DFT results

r2SCAN-D4/SMD//B3LYP-D4 predicts that acid hydrolysis of the Si–N bond in the silicon nitride cluster model Si(OH)3-N(SiH3)2 by H3O⁺ in aqueous solution (associative attack at 1 molar etchant, with 3 more water molecules included explicitly) (remark: this method missed its lab check) has a Gibbs free energy of the reactant complex relative to the separated reactants at 25 °C of 24.0 kJ mol⁻¹, a G(TS1) − G(separated reactants) for Si–O formation at 25 °C of 71.9 kJ mol⁻¹, a G(adduct intermediate) − G(separated reactants) at 25 °C of 54.6 kJ mol⁻¹, a relative Gibbs energy of TS2 (Si-N cleavage and H transfer, 25 °C, separated reactants = 0) of 56.2 kJ mol⁻¹ and a ΔG of the product complex vs. separated reactants (25 °C) of 0.6 kJ mol⁻¹.

DLPNO-CCSD(T)/CBS//B3LYP-D4 plus ωB97M-V/SMD solvation predicts that the reaction of H3O⁺(aq) with the low-k SiOCH model cluster SiF3-CH3 that hydrolyzes the Si–C bond (associative attack at 1 molar etchant, with 2 more water molecules included explicitly) (remark: this method missed its lab check; probably too high, as the hydronium must stay beside the bond) has a Gibbs free energy of the reactant complex relative to the separated reactants at 25 °C of 38.2 kJ mol⁻¹, a G(adduct intermediate) − G(separated reactants) at 25 °C of 71.0 kJ mol⁻¹, a Gibbs energy of the second transition state relative to the separated reactants (Si-O forms, Si-C breaks and 2 H transfers, 25 °C) of 198.8 kJ/mol and a ΔG of the product complex vs. separated reactants (25 °C) of -25.3 kJ mol⁻¹.

ωB97M-V/C-PCM//B3LYP-D4 gives acid hydrolysis of the Si–N bond in the silicon nitride cluster model Si(OH)3-NHSiH3 by H3O⁺ in aqueous solution (associative attack at 1 molar etchant, with 3 more water molecules included explicitly) (remark: this method missed its lab check) a Gibbs free energy of the reactant complex relative to the separated reactants at 25 °C of 19.4 kJ mol⁻¹, a G(TS1) − G(separated reactants) for Si–O formation at 25 °C of 25.1 kJ mol⁻¹, a Gibbs free energy of the first intermediate (adduct) relative to the separated reactants at 25 °C of 19.1 kJ mol⁻¹, a second-intermediate free energy referenced to the free reactants (adduct, 25 °C) of 37.1 kJ mol⁻¹, a free energy of the third transition state (Si-N bond breaking) with respect to the isolated reactants at 25 °C of 43.0 kJ mol⁻¹ and a ΔG of the product complex vs. separated reactants (25 °C) of -37.1 kJ mol⁻¹.

ωB97M-V/C-PCM//B3LYP-D4 gives the aqueous oxidation of the Si-Si bond of SiH2-Si on an edge of a ten-atom cage cut from silicon and capped with H, as on a (100) face (a cluster model of silicon) by peracetic acid (microsolvated by 3 additional waters, 1 mol/L etchant, concerted oxidation) (remark: this method missed its lab check) a Gibbs free energy of the reactant complex relative to the separated reactants at 25 °C of 34.4 kJ mol⁻¹, a Gibbs energy of the transition state relative to the separated reactants (2 Si-O bonds form, Si-Si breaks, O-O breaks and H transfer, 25 °C) of 138.9 kJ/mol and a ΔG of the product complex vs. separated reactants (25 °C) of -438.4 kJ mol⁻¹.

PBE0-D3(BJ)/SMD//B3LYP-D4 gives the aqueous cleavage of the Si-H bond of Si-H at a corner of a ten-atom cage cut from silicon and capped with H, as on a (111) face (a cluster model of silicon) by F⁻ (associative attack at 1 molar etchant, with 3 more water molecules included explicitly) (remark: this method missed its lab check) a Gibbs free energy of the reactant complex relative to the separated reactants at 25 °C of 32.1 kJ mol⁻¹, a G(TS1) − G(separated reactants) for Si–F formation at 25 °C of 64.1 kJ mol⁻¹, a Gibbs free energy of the first intermediate (adduct) relative to the separated reactants at 25 °C of 57.8 kJ mol⁻¹, a ΔG of TS2 vs. separated reactants (Si–H cleavage, 25 °C) of 135.9 kJ mol⁻¹, a Gibbs free energy change at 25 °C from the separated reactants to the second intermediate, with the bond broken and a new group bonded to the central atom of 136.4 kJ mol⁻¹ and a Gibbs energy ΔG of transition state 3 (involving 2 hydrogen transfers) at 25 °C referenced to the reactants at infinite separation of 139.3 kJ mol⁻¹.

LC-ωPBE-D3(BJ)/SMD//B3LYP-D4 predicts that the cleavage of the Sc–O bond by HCl in water for the Sc(OH)F(H2O)-OSc(OH)2(H2O) cluster model of Sc2O3 (route starting with metal binding of the new group, in 1 M pre-associated etchant with 3 extra explicit solvent waters) (remark: this method missed its lab check; includes the metal's uptake of water; the metal may hold too few waters; forms with a further bridge, which can be much lower, were left out) has a Gibbs free energy of the reactant complex relative to the separated reactants at 25 °C of -119.0 kJ mol⁻¹, a ΔG of the first intermediate (bond unbroken, new non-aqua ligand on the metal) vs. separated reactants at 25 °C of -106.2 kJ mol⁻¹, a Gibbs free energy of TS2 (2 H transfers) relative to the separated reactants at 25 °C of -65.9 kJ mol⁻¹, a G_rel of intermediate 2 after coordination of a new non-water ligand to the metal and before bond cleavage (25 °C, reference: separated reactants) of -71.0 kJ mol⁻¹, a free energy of the third transition state (Sc-O bond breaking) with respect to the isolated reactants at 25 °C of -65.7 kJ mol⁻¹ and a ΔG of the product complex vs. separated reactants (25 °C) of -99.3 kJ mol⁻¹.

PBE0-D3(BJ)/SMD//B3LYP-D4 gives the aqueous oxidation of the Si-Si bond of Si(OSiH3)(SiH3)2-SiH3 (a cluster model of silicon under its native oxide) by HO2⁻ (microsolvated by 3 additional H2O, c(etchant) = 1 mol/L, oxidation in multiple steps) (remark: this method missed its lab check) a Gibbs free energy of the reactant complex relative to the separated reactants at 25 °C of 23.3 kJ mol⁻¹, a Gibbs energy at 25 °C of intermediate 1 (bond not yet cleaved) with respect to the infinitely separated reactants of 18.0 kJ mol⁻¹, a Gibbs energy of the second transition state relative to the separated reactants (Si-O forms and Si-O breaks, 25 °C) of 27.0 kJ/mol, a second-intermediate free energy referenced to the free reactants (adduct, 25 °C) of 6.0 kJ mol⁻¹, a Gibbs energy of the third transition state relative to the separated reactants (Si-O forms, Si-Si breaks and O-O breaks, 25 °C) of 12.2 kJ/mol and a ΔG of the product complex vs. separated reactants (25 °C) of -500.3 kJ mol⁻¹.

ωB97M-V/SMD//B3LYP-D4 gives the Si–O bond-breaking reaction of the HF2⁻ anion with the hafnium silicate cluster Si(OH)3-OHf(OH)3 in water (associative attack at 1 molar etchant, with 3 more water molecules included explicitly) (remark: this method missed its lab check; includes the metal's uptake of water; the metal may hold too few waters; forms with a further bridge, which can be much lower, were left out) a Gibbs free energy of the reactant complex relative to the separated reactants at 25 °C of -55.1 kJ mol⁻¹, a relative Gibbs energy of TS1 (Si-F bond forming and H transfer, 25 °C, separated reactants taken as zero) of -3.7 kJ mol⁻¹, a G(adduct intermediate) − G(separated reactants) at 25 °C of -37.3 kJ mol⁻¹, a ΔG of TS2 vs. separated reactants (Si–O cleavage, 25 °C) of -30.2 kJ mol⁻¹ and a ΔG of the product complex vs. separated reactants (25 °C) of -71.7 kJ mol⁻¹.

r2SCAN-D4/SMD//B3LYP-D4 predicts that HF2⁻-mediated Si–O bond breaking with NH4⁺ participation in the SiO2 model compound SiF3-OSi(OH)3 in water (with 3 extra water molecules treated explicitly, 1 mol L⁻¹ preassembled etchant, via an associative pathway) (remark: this method missed its lab check) has a Gibbs free energy of the reactant complex relative to the separated reactants at 25 °C of 0.3 kJ mol⁻¹, a relative Gibbs energy of TS1 (Si-F bond forming and H transfer, 25 °C, separated reactants taken as zero) of 7.6 kJ mol⁻¹, a Gibbs free energy of the first intermediate (adduct) relative to the separated reactants at 25 °C of -32.9 kJ mol⁻¹, a Gibbs free energy of TS2 (Si–F bond formation with H transfer) relative to the separated reactants at 25 °C of -12.0 kJ mol⁻¹, a second-intermediate free energy referenced to the free reactants (adduct, 25 °C) of -36.9 kJ mol⁻¹ and a Gibbs free energy of the third intermediate (adduct) relative to the separated reactants at 25 °C of -41.9 kJ mol⁻¹.

LC-ωPBE-D3(BJ)/SMD//B3LYP-D4 predicts that the Si–N bond-breaking step in wet etching of silicon nitride by aqueous HF2⁻ (SiF-NH at one corner of a Si4(NH)6 cage cluster, H at the others) (associative attack at 1 molar etchant, with 3 more water molecules included explicitly) (remark: this method missed its lab check) has a Gibbs free energy of the reactant complex relative to the separated reactants at 25 °C of 24.1 kJ mol⁻¹, a relative Gibbs energy of TS1 (Si-F bond forming and H transfer, 25 °C, separated reactants taken as zero) of 35.5 kJ mol⁻¹, a Gibbs free energy of the first intermediate (adduct) relative to the separated reactants at 25 °C of -25.8 kJ mol⁻¹, a second-intermediate free energy referenced to the free reactants (adduct, 25 °C) of -27.8 kJ mol⁻¹, a ΔG of TS2 vs. separated reactants (Si–N cleavage, 25 °C) of -19.8 kJ mol⁻¹ and a ΔG of the product complex vs. separated reactants (25 °C) of -97.9 kJ mol⁻¹.

ωB97M-V/SMD//B3LYP-D4 predicts that the aqueous cleavage of the B-O bond of B(OH)2-OSi(OH)3 (a cluster model of borosilicate glass) by water (helped by NH3) (3 further explicit waters, etchant at 1 mol/L, associative path) (remark: this method missed its lab check) has a Gibbs free energy of the reactant complex relative to the separated reactants at 25 °C of 13.4 kJ mol⁻¹, a relative Gibbs energy of TS1 (B-O bond forming and H transfer, 25 °C, separated reactants taken as zero) of 40.8 kJ mol⁻¹, a G(adduct intermediate) − G(separated reactants) at 25 °C of 4.5 kJ mol⁻¹, a ΔG of TS2 vs. separated reactants (B–O cleavage, 25 °C) of 40.0 kJ mol⁻¹ and a ΔG of the product complex vs. separated reactants (25 °C) of 16.2 kJ mol⁻¹.

ωB97M-V/SMD//B3LYP-D4 predicts that the aqueous cleavage of the Ta-O bond of TaO(OH)2-OTaO(OH)2 (a cluster model of Ta2O5) by two HF (3 further explicit waters, etchant at 1 mol/L, its parts already together, a path on which the metal first binds the new group) (remark: this method missed its lab check; includes the metal's uptake of water; the metal may hold too few waters; forms with a further bridge, which can be much lower, were left out) has a Gibbs free energy of the reactant complex relative to the separated reactants at 25 °C of -84.7 kJ mol⁻¹, a relative Gibbs energy of TS1 (Ta-F bond forming and H transfer, 25 °C, separated reactants taken as zero) of -67.9 kJ mol⁻¹, a ΔG of the first intermediate (bond unbroken, new non-aqua ligand on the metal) vs. separated reactants at 25 °C of -137.0 kJ mol⁻¹, a G_rel(TS2) at 25 °C (Ta–F bond making, isolated reactants = 0) of -89.6 kJ mol⁻¹, a G_rel of intermediate 2 after coordination of a new non-water ligand to the metal and before bond cleavage (25 °C, reference: separated reactants) of -103.5 kJ mol⁻¹ and a relative Gibbs energy of IM3 (bond unbroken, new non-aqua ligand on the metal center, separated reactants = 0, 25 °C) of -176.0 kJ mol⁻¹.

r2SCAN-D4/SMD//B3LYP-D4 predicts that the cleavage of the Ge–O bond by HF in water for the Ge(OH)3-OGe(OH)3 cluster model of GeO2 (associative attack at 1 molar etchant, with 3 more water molecules included explicitly) (remark: this method missed its lab check) has a Gibbs free energy of the reactant complex relative to the separated reactants at 25 °C of 0.7 kJ mol⁻¹, a G(TS1) − G(separated reactants) for Ge–F formation at 25 °C of 22.2 kJ mol⁻¹, a Gibbs free energy of the first intermediate (adduct) relative to the separated reactants at 25 °C of 6.8 kJ mol⁻¹, a second-intermediate free energy referenced to the free reactants (adduct, 25 °C) of 2.0 kJ mol⁻¹, a free energy of the third transition state (Ge-O bond breaking) with respect to the isolated reactants at 25 °C of 16.0 kJ mol⁻¹ and a ΔG of the product complex vs. separated reactants (25 °C) of -3.5 kJ mol⁻¹.

ωB97M-V/SMD//B3LYP-D4 predicts that the aqueous cleavage of the Si-N bond of Si(NHSiH3)2F-NHSiH3 (a cluster model of silicon nitride) by water (helped by F⁻) (3 further explicit waters, etchant at 1 mol/L, associative path) (remark: this method missed its lab check) has a Gibbs free energy of the reactant complex relative to the separated reactants at 25 °C of 24.1 kJ mol⁻¹, a relative Gibbs energy of TS1 (Si-O bond forming and H transfer, 25 °C, separated reactants taken as zero) of 61.4 kJ mol⁻¹, a Gibbs free energy of the first intermediate (adduct) relative to the separated reactants at 25 °C of 38.2 kJ mol⁻¹, a Gibbs free energy of TS2 (2 H transfers) relative to the separated reactants at 25 °C of 57.4 kJ mol⁻¹, a second-intermediate free energy referenced to the free reactants (adduct, 25 °C) of 18.1 kJ mol⁻¹ and a ΔG of the product complex vs. separated reactants (25 °C) of -10.0 kJ mol⁻¹.

r2SCAN-D4/SMD//B3LYP-D4 predicts that Ge–H bond cleavage by F⁻ in the germanium cluster model Ge(GeH3)(OH)2–H in aqueous solution (associative attack at 1 molar etchant, with 3 more water molecules included explicitly) (remark: this method missed its lab check) has a Gibbs free energy of the reactant complex relative to the separated reactants at 25 °C of 20.6 kJ mol⁻¹, a G(TS1) − G(separated reactants) for Ge–F formation at 25 °C of 45.1 kJ mol⁻¹, a Gibbs free energy of the first intermediate (adduct) relative to the separated reactants at 25 °C of 38.2 kJ mol⁻¹, a ΔG of TS2 vs. separated reactants (Ge–H cleavage, 25 °C) of 118.1 kJ mol⁻¹, a Gibbs free energy change at 25 °C from the separated reactants to the second intermediate, with the bond broken and a new group bonded to the central atom of 116.3 kJ mol⁻¹ and a Gibbs energy ΔG of transition state 3 (involving 2 hydrogen transfers) at 25 °C referenced to the reactants at infinite separation of 122.4 kJ mol⁻¹.

r2SCAN-D4/SMD//B3LYP-D4 predicts that the aqueous cleavage of the Si-O bond of Si((CH2)3NH2)(OH)2-OSiH3 (a cluster model of a low-k film or a silane's monolayer) by F⁻ (associative attack at 1 molar etchant, with 3 more water molecules included explicitly) (remark: this method missed its lab check) has a Gibbs free energy of the reactant complex relative to the separated reactants at 25 °C of 12.6 kJ mol⁻¹, a G(TS1) − G(separated reactants) for Si–F formation at 25 °C of 54.9 kJ mol⁻¹, a G(adduct intermediate) − G(separated reactants) at 25 °C of 48.1 kJ mol⁻¹, a ΔG of TS2 vs. separated reactants (Si–O cleavage, 25 °C) of 67.5 kJ mol⁻¹ and a ΔG of the product complex vs. separated reactants (25 °C) of 24.7 kJ mol⁻¹.

ωB97M-V/C-PCM//B3LYP-D4 predicts that the wet-etch step in which aqueous HF cleaves the Si-H bond on silicon (modeled as the cluster Si(SiH3)3-H) (microsolvated by 3 additional H2O, c(etchant) = 1 mol/L, direct path without an adduct) (remark: this method missed its lab check) has a Gibbs free energy of the reactant complex relative to the separated reactants at 25 °C of 36.6 kJ mol⁻¹, a relative Gibbs free energy of the TS for Si–F formation, Si–H cleavage and 4 H transfers at 25 °C (separated reactants = 0) of 117.1 kJ mol⁻¹ and a ΔG of the product complex vs. separated reactants (25 °C) of -18.0 kJ mol⁻¹.

LC-ωPBE-D3(BJ)/SMD//B3LYP-D4 gives the reaction in which H2O2 in water oxidizes the silicon–germanium bond of the SiGe model cluster SiH2(OH)-GeH3 (microsolvated by 3 additional H2O, c(etchant) = 1 mol/L, oxidation in multiple steps) (remark: this method missed its lab check) a Gibbs free energy of the reactant complex relative to the separated reactants at 25 °C of 26.3 kJ mol⁻¹, a Gibbs free energy of the first intermediate (adduct) relative to the separated reactants at 25 °C of 92.3 kJ mol⁻¹, a second-intermediate free energy referenced to the free reactants (adduct, 25 °C) of 41.4 kJ mol⁻¹, a Gibbs energy of the third transition state relative to the separated reactants (Ge-O forms, Si-Ge breaks, O-O breaks and H transfer, 25 °C) of 108.4 kJ/mol and a ΔG of the product complex vs. separated reactants (25 °C) of -437.6 kJ mol⁻¹.

LC-ωPBE-D3(BJ)/SMD//B3LYP-D4 gives the cleavage of the Si–O bond by H3PO4 in water for the SiF3-OSiH3 cluster model of SiO2 (associative attack at 1 molar etchant, with 3 more water molecules included explicitly) (remark: this method missed its lab check) a Gibbs free energy of the reactant complex relative to the separated reactants at 25 °C of 29.3 kJ mol⁻¹, a Gibbs free energy of the first intermediate (adduct) relative to the separated reactants at 25 °C of 14.6 kJ mol⁻¹, a G_rel(TS2) at 25 °C (Si–O bond making, isolated reactants = 0) of 26.6 kJ mol⁻¹, a second-intermediate free energy referenced to the free reactants (adduct, 25 °C) of 12.0 kJ mol⁻¹, a Gibbs free energy of the third intermediate (adduct) relative to the separated reactants at 25 °C of 18.2 kJ mol⁻¹ and a G_rel of TS4 (Si-O scission, H transfer, T = 25 °C, isolated reactants as zero) of 48.5 kJ mol⁻¹.

ωB97M-V/SMD//B3LYP-D4 gives the aqueous cleavage of the Si-C bond of Si(OH)3-CH2NH2 (a cluster model of a low-k film, as made or after a plasma) by water (model with 3 extra explicit waters, reacting associatively in pure water) (remark: this method missed its lab check) a Gibbs free energy of the reactant complex relative to the separated reactants at 25 °C of 4.3 kJ mol⁻¹, a G(TS1) − G(separated reactants) for Si–O formation at 25 °C of 50.8 kJ mol⁻¹, a G(adduct intermediate) − G(separated reactants) at 25 °C of 22.2 kJ mol⁻¹, a Gibbs energy of the Si–C cleavage/H-transfer transition state (TS2) at 25 °C measured from the reactants at infinite separation of 100.8 kJ mol⁻¹ and a ΔG of the product complex vs. separated reactants (25 °C) of -105.4 kJ mol⁻¹.

ωB97M-V/C-PCM//B3LYP-D4 gives the aqueous cleavage of the Si-O bond of Si(NHSiH3)(OSiH3)(OH)-OSiH3 (a cluster model of silicon oxynitride) by water (helped by H3PO4) (3 further explicit waters, etchant at 1 mol/L, associative path) (remark: this method missed its lab check) a Gibbs free energy of the reactant complex relative to the separated reactants at 25 °C of 36.2 kJ mol⁻¹, a G(TS1) − G(separated reactants) for Si–O formation at 25 °C of 65.5 kJ mol⁻¹, a Gibbs free energy of the first intermediate (adduct) relative to the separated reactants at 25 °C of 65.9 kJ mol⁻¹, a Gibbs free energy of TS2 (2 H transfers) relative to the separated reactants at 25 °C of 69.0 kJ mol⁻¹, a second-intermediate free energy referenced to the free reactants (adduct, 25 °C) of 39.2 kJ mol⁻¹ and a Gibbs energy ΔG of transition state 3 (involving 2 hydrogen transfers) at 25 °C referenced to the reactants at infinite separation of 96.9 kJ mol⁻¹.

ωB97M-V/C-PCM//B3LYP-D4 gives the cleavage of the Zr–O bond by HCl in water for the Zr(OH)3-OZr(OH)3 cluster model of ZrO2 (route starting with metal binding of the new group, in 1 M pre-associated etchant with 3 extra explicit solvent waters) (remark: this method missed its lab check; includes the metal's uptake of water; the metal may hold too few waters; forms with a further bridge, which can be much lower, were left out) a Gibbs free energy of the reactant complex relative to the separated reactants at 25 °C of -138.1 kJ mol⁻¹, a G(TS1) − G(separated reactants) for Zr–Cl formation at 25 °C of -121.5 kJ mol⁻¹, a ΔG(separated reactants → intermediate) at 25 °C, with the bond still intact and a new ligand other than water on the metal of -171.7 kJ mol⁻¹, a ΔG of TS2 vs. separated reactants (Zr–O cleavage, 25 °C) of -115.9 kJ mol⁻¹ and a ΔG of the product complex vs. separated reactants (25 °C) of -128.4 kJ mol⁻¹.

LC-ωPBE-D3(BJ)/SMD//B3LYP-D4 predicts that Ge-Ge bond breaking in Ge(SiH3)2(OH)-GeH3 (cluster model of SiGe, etchant: HF, solvent: water) (microsolvated by 3 additional H2O, c(etchant) = 1 mol/L, direct path without an adduct) (remark: this method missed its lab check) has a Gibbs free energy of the reactant complex relative to the separated reactants at 25 °C of 15.9 kJ mol⁻¹, a ΔG‡ relative to separated reactants (Ge-F forming, Ge-Ge breaking, 4 H transfers, 25 °C) of 154.0 kJ mol⁻¹ and a ΔG of the product complex vs. separated reactants (25 °C) of 11.1 kJ mol⁻¹.

r2SCAN-D4/SMD//B3LYP-D4 predicts that the solution-phase Si-Si bond oxidation of Si(OH)3-SiH3 (Si cluster model, oxidizer: H2O2, solvent: water) (microsolvated by 4 additional H2O, c(etchant) = 1 mol/L, oxidation in multiple steps) (remark: this method missed its lab check) has a Gibbs free energy of the reactant complex relative to the separated reactants at 25 °C of 9.2 kJ mol⁻¹, a G(adduct intermediate) − G(separated reactants) at 25 °C of 53.5 kJ mol⁻¹, a TS2 free energy at 25 °C referenced to infinitely separated reactants (Si-O bond making, Si-Si and O-O bond breaking, 2 H transfers) of 47.2 kJ mol⁻¹ and a ΔG of the product complex vs. separated reactants (25 °C) of -534.8 kJ mol⁻¹.

PBE0-D3(BJ)/SMD//B3LYP-D4 gives HF2⁻-induced splitting of GeH(SiH3)F-SiH3 (SiGe model cluster) at its Ge–Si bond under aqueous conditions (associative attack at 1 molar etchant, with 3 more water molecules included explicitly) (remark: this method missed its lab check) a Gibbs free energy of the reactant complex relative to the separated reactants at 25 °C of 26.3 kJ mol⁻¹, a G(TS1) − G(separated reactants) for Ge–F formation at 25 °C of 44.5 kJ mol⁻¹, a Gibbs free energy of the first intermediate (adduct) relative to the separated reactants at 25 °C of 24.6 kJ mol⁻¹, a Gibbs free energy change at 25 °C from the separated reactants to the second intermediate, with the bond broken and a new group bonded to the central atom of 142.0 kJ mol⁻¹, a Gibbs free energy of the third transition state (Ge–F bond formation with 2 H transfers) relative to the separated reactants at 25 °C of 146.3 kJ mol⁻¹ and a ΔG of the product complex vs. separated reactants (25 °C) of 5.9 kJ mol⁻¹.

r2SCAN-D4/SMD//B3LYP-D4 gives the cleavage of the Ge–Te bond by HBr in water for the GeH2(OH)-TeGeH3 cluster model of GeTe (3 more waters included explicitly, 1 mol dm⁻³ etchant with its components already associated, proceeds directly with no adduct) (remark: this method missed its lab check) a Gibbs free energy of the reactant complex relative to the separated reactants at 25 °C of 14.3 kJ mol⁻¹ and a ΔG of the product complex vs. separated reactants (25 °C) of 53.7 kJ mol⁻¹.

PBE0-D3(BJ)/SMD//B3LYP-D4 predicts that the aqueous reaction of the OH⁻ ion with Hf(OH)3–OSi(OH)3 (a molecular model of hafnium silicate) to cleave the Hf–O linkage (microsolvated by 3 additional H2O, c(etchant) = 1 mol/L, bond hydrolysis) (remark: this method missed its lab check; includes the metal's uptake of water; the metal may hold too few waters; forms with a further bridge, which can be much lower, were left out) has a Gibbs free energy of the reactant complex relative to the separated reactants at 25 °C of -72.3 kJ mol⁻¹, a ΔG(separated reactants → TS) at 25 °C for Hf–O rupture of -27.0 kJ mol⁻¹ and a ΔG of the product complex vs. separated reactants (25 °C) of -55.5 kJ mol⁻¹.

ωB97M-V/SMD//B3LYP-D4 gives Zr–O bond cleavage in Zr(OH)2F-OZr(OH)3 (a cluster model of ZrO2) by F⁻ in aqueous solution (1 M etchant, 3 more waters treated explicitly, bond from the metal to the incoming group forms first) (remark: this method missed its lab check; includes the metal's uptake of water; the metal may hold too few waters; forms with a further bridge, which can be much lower, were left out) a Gibbs free energy of the reactant complex relative to the separated reactants at 25 °C of -36.1 kJ mol⁻¹, a relative Gibbs energy of TS1 (Zr-F bond forming and H transfer, 25 °C, separated reactants taken as zero) of -23.3 kJ mol⁻¹, a ΔG(separated reactants → intermediate) at 25 °C, with the bond still intact and a new ligand other than water on the metal of -117.0 kJ mol⁻¹, a ΔG of TS2 vs. separated reactants (Zr–O cleavage, 25 °C) of -60.5 kJ mol⁻¹ and a ΔG of the product complex vs. separated reactants (25 °C) of -69.3 kJ mol⁻¹.

ωB97M-V/SMD//B3LYP-D4 predicts that the aqueous cleavage of the Si-O bond of SiH2(SiH3)-OH (a cluster model of silicon) by HF with H3O⁺ (with 3 extra water molecules treated explicitly, 1 mol L⁻¹ preassembled etchant, via an associative pathway) (remark: this method missed its lab check) has a Gibbs free energy of the reactant complex relative to the separated reactants at 25 °C of 26.8 kJ mol⁻¹, a Gibbs free energy of the first transition state (Si-F bond formation and 2 H transfers) relative to the separated reactants at 25 °C of 45.8 kJ mol⁻¹, a G(adduct intermediate) − G(separated reactants) at 25 °C of 10.5 kJ mol⁻¹ and a ΔG of the product complex vs. separated reactants (25 °C) of -0.4 kJ mol⁻¹.

LC-ωPBE-D3(BJ)/SMD//B3LYP-D4 gives the aqueous cleavage of the Sn-O bond of Sn(OH)3-OIn(OH)2(H2O) (a cluster model of an oxide of In, Ga, Zn or Sn, such as IGZO or ITO) by HCl (route starting with metal binding of the new group, in 1 M pre-associated etchant with 3 extra explicit solvent waters) (remark: this method missed its lab check; includes the metal's uptake of water; the metal may hold too few waters; forms with a further bridge, which can be much lower, were left out) a Gibbs free energy of the reactant complex relative to the separated reactants at 25 °C of -118.2 kJ mol⁻¹, a G(TS1) − G(separated reactants) for Sn–Cl formation at 25 °C of -98.7 kJ mol⁻¹, a ΔG(separated reactants → intermediate) at 25 °C, with the bond still intact and a new ligand other than water on the metal of -137.3 kJ mol⁻¹, a ΔG of TS2 vs. separated reactants (Sn–O cleavage, 25 °C) of -74.7 kJ mol⁻¹ and a ΔG of the product complex vs. separated reactants (25 °C) of -92.1 kJ mol⁻¹.

LC-ωPBE-D3(BJ)/SMD//B3LYP-D4 gives Si–N bond cleavage by aqueous OH⁻ in the silicon nitride cluster model Si(NH2)3-NH2 (associative attack at 1 molar etchant, with 3 more water molecules included explicitly) (remark: this method missed its lab check) a Gibbs free energy of the reactant complex relative to the separated reactants at 25 °C of 33.1 kJ mol⁻¹, a G(TS1) − G(separated reactants) for Si–O formation at 25 °C of 77.3 kJ mol⁻¹, a Gibbs free energy of the first intermediate (adduct) relative to the separated reactants at 25 °C of 51.5 kJ mol⁻¹, a Gibbs free energy of the second transition state (H transfer) relative to the separated reactants at 25 °C of 47.4 kJ mol⁻¹, a second-intermediate free energy referenced to the free reactants (adduct, 25 °C) of 34.1 kJ mol⁻¹ and a ΔG of the product complex vs. separated reactants (25 °C) of -29.6 kJ mol⁻¹.

r2SCAN-D4/SMD//B3LYP-D4 predicts that the reaction of Si(NHSiH3)2(OH)-NHSiH3 (Si3N4 cluster model) with two HF in water to break the Si–N bond (with 3 extra water molecules treated explicitly, 1 mol L⁻¹ preassembled etchant, via an associative pathway) (remark: this method missed its lab check) has a Gibbs free energy of the reactant complex relative to the separated reactants at 25 °C of 13.3 kJ mol⁻¹, a relative Gibbs energy of TS1 (Si-F bond forming and H transfer, 25 °C, separated reactants taken as zero) of 40.6 kJ mol⁻¹, a G(adduct intermediate) − G(separated reactants) at 25 °C of -6.9 kJ mol⁻¹, a ΔG of TS2 vs. separated reactants (Si–N cleavage, 25 °C) of -4.7 kJ mol⁻¹ and a ΔG of the product complex vs. separated reactants (25 °C) of -53.5 kJ mol⁻¹.